Computed values

Crystal & Symmetry & Theory & Density of states within about 0.2 eV of the Fermi energy [states/eV per atom] \\
\hline
Cr4Sn & I4/m & OFR2 & 0.510 \\